Computed values

crystal	symmetry	case	theory	remark	result
AgAuCuSbSe₄	I4̄	-	PBEsol+D3	doubtful: it includes the strain energy of another functional's geometry	energy of mixing from Ag2CuSbSe4 and Au2CuSbSe4 in the I-42m structure 2.271 meV/atom
TiRhCu	C2/c	+4.5% biaxial strain in the (010) plane, other dimensions held	PBEsol	without LO-TO splitting	top optical phonon 239 cm-1
ZrWMo	I4mm	-	PBEsol	-	volume 17.2 Å³/atom
La₃As₂Bi	P3̄m1	-	MACE-MPA-0 (machine-learned potential)	-	elastic constant C44 46.17 GPa; Poisson's ratio (Hill average) 0.241; longitudinal speed of sound in a polycrystal 3.864 km/s; transverse speed of sound in a polycrystal 2.258 km/s; elastic Debye temperature 234.9 K
MoCo₂B₂	I4/mmm	-	PET-OMat-S (machine-learned potential)	-	volume 9.3 Å³/atom
Nb₄CN₃	Pm	-	PBEsol	without LO-TO splitting	top optical phonon 749 cm-1
Pb₂SbI	R3̄m	-	M11	-	computed smallest direct gap 4.643 eV
Sc₂S	P6₃/mmc	-	HSE06	-	computed band gap 0.00 eV